{"formula": "cubic CsCaH3", "sg": "#221", "case": "+2% biaxial strain in the (111) plane, other dimensions held", "xc": "DFT (LDA)", "static dielectric constant": 9.8}
{"formula": "triclinic CaGe2O5", "sg": "#2", "case": "+1.5% uniaxial strain along [010]", "xc": "PET-OMAD-S+D3(BJ) (machine-learned potential)", "E_strained − E_unstrained [meV per atom]": 1.328, "axial stress under uniaxial loading (tensile positive) [GPa]": 2.650}
{"formula": "CuGaPCl", "sg": "I212121", "case": "-0.5% biaxial strain in the (001) plane", "xc": "PET-OMAD-S (machine-learned potential)", "volume per atom [Å3/atom]": 20.1}
{"formula": "ZnB2CGe", "sg": "Pmn21", "xc": "DFT-PBEsol", "calculated band gap [eV]": 0.00}